Calculations on the (110) face of YRhPdZn [F-43m] (9.1 Å film) with r2SCAN (remark: doubtful) yield a near-Fermi-level density of states (DOS, window half-width ≈ 0.2 eV) of 0.454 states/eV per atom.
Calculations on an iron atom occupying a vanadium lattice site in TiVO4 [Pca2_1] (1 in 8) with HSE06 (remark: doubtful: the cells may differ in a second way, such as a distortion that only some of them made, so their differences needn't come from the stated change) yield a calculated width of the largest electronic gap close to EF of 2.413 eV and a calculated energy of the lowest unoccupied state relative to the highest occupied state of 2.413 eV.
Calculations on the (110) face of SrGaTaO5 [C2/c] (10.4 Å film) with HSE06 yield an ionization energy of 6.83 eV.
With r2SCAN, we obtain for Co4Pt6Ni2CuAu3 [P1] (remark: doubtful: it includes the strain energy of another functional's geometry) an E_mix (ref. Co2Pt3NiCu2 and Co2Pt3NiAu2, both C2/m) of 2.221 meV/atom.
With HSE06, we obtain for ordered Hf0.5Zr0.5Si0.5Ge0.5O4 [I-4m2] a stiffness matrix element C44 of 101.5 GPa, an E_mix (ref. Hf2SiGeO8 and Zr2SiGeO8, both I-4m2) of 0.617 meV/atom, a VRH Poisson's ratio of 0.303, a speed of sound (longitudinal, polycrystalline) of 7.675 km s⁻¹, a transverse acoustic velocity vT in polycrystalline form of 4.077 km s⁻¹ and a Debye temperature from elastic wave velocities of 606.6 K.
Calculations on Br substituting for F (2-fold site) in Rb2TiF5 [P4/mmm] (1 in 20) with r2SCAN yield a spin polarization near the Fermi level of 99.68 %, a net magnetic moment of the simulation cell (spin only) of 4 μ_B and a largest atomic spin magnetic moment of 0.760 μ_B.
Calculations on ordered Sn0.125Ge0.875 [R3] with r2SCAN+SOC yield a near-Fermi-level density of states (DOS, window half-width ≈ 0.4 eV) of 0.202 states/eV per atom.
Calculations on Ti2TaGe6 [C222] with PBEsol+DMFT yield a calculated band-gap energy of 0.00 eV.
With rVV10, we obtain for an antimony atom occupying a tellurium lattice site in Ca2TeCl2 [P-3m1] (1 in 6) (remark: doubtful: the moment doesn't fit the electron count, so bands are partly filled on this k-mesh) a calculated width of the largest electronic gap close to EF of 1.746 eV and a calculated energy of the lowest unoccupied state relative to the highest occupied state of 0.000 eV.
Calculations on CoTeBr [R3m] with HISS yield a calculated band-gap energy of 1.76 eV.
With PBEsol, we obtain for a neutral yttrium vacancy defect in Y2AgSn [P4/mmm] (32-atom cell, from the pure elements) a defect formation energy of 1.82 eV.
Calculations on the (010) face of In2B2PAs3 [Cm] (7.5 Å film) with r2SCAN+D3(BJ)-ATM yield a calculated band-gap energy of 0.49 eV.
With HSE06, we obtain for the (100) face of Pd7In [I4/mmm] (3.9 Å film) an E_vac − EF of 4.93 eV.
With r2SCAN, we obtain for the (001) face of LaPtAl [Pnma] (3.9 Å film) (remark: doubtful: it includes the strain energy of another functional's geometry) a surface energy per unit area of 0.97 J m-2.
With LDA, we obtain for the (010) surface of InAlBP3 [Imm2] (3.7 Å film) (remark: doubtful: it includes the strain energy of another functional's geometry) a surface energy per unit area of 0.80 J m-2.
Calculations on a germanium atom occupying a phosphorus lattice site in ordered Ga0.25Al0.75P0.25As0.75 [P3m1] (1 in 4) with PBEsol yield an energy of substitution of 2.04 eV.
With PET-OMAD-S (machine-learned potential), we obtain for MoIr2Al [P4/mmm] an atomic volume of 14.0 Å^3/atom.
With r2SCAN, we obtain for the (0001) face of Co3Ni3Cu [P6_3/m] (10.0 Å film) a near-Fermi-level density of states (DOS, window half-width ≈ 0.2 eV) of 0.958 states/eV per atom, a spin polarization near the Fermi level of -67.75 % and a largest atomic spin magnetic moment of 2.038 μ_B.
Calculations on ordered Ta4NbMo0.5W0.5 [I4/mmm] with r2SCAN yield a near-Fermi-level density of states (DOS, window half-width ≈ 0.4 eV) of 1.105 states/eV per atom and an E_mix (ref. Ta4NbW and Ta4NbMo, both P4/mmm) of 0.590 meV/atom.
With r2SCAN, we obtain for a gallium atom occupying a zinc lattice site in Ca2Ag5Zn2 [P4/mmm] (1 in 8) an energy of substitution of -0.25 eV.
With r2SCAN, we obtain for Li2PbMnCl6 [R-3] a net spin moment of 0.50 Bohr magnetons per atom.
Calculations on Hf10ZrTiSn4Ge2 [Imm2] with SevenNet-0 (machine-learned potential) yield an atomic volume of 21.3 Å^3/atom.
Calculations on ordered InSbSe0.5S0.5 [Pm] with r2SCAN+D3(BJ) yield an average electron effective mass of 0.49 mₑ.
Calculations on a neutral Co vacancy (14-fold site) in MnCo3Ga2 [Cmmm] (24-atom cell) with PBEsol yield a near-Fermi-level density of states (DOS, window half-width ≈ 0.4 eV) of 0.721 states/eV per atom, a spin polarization near the Fermi level of 27.80 %, a net magnetic moment of the simulation cell (spin only) of 16.31 μ_B and a largest atomic spin magnetic moment of 2.946 μ_B.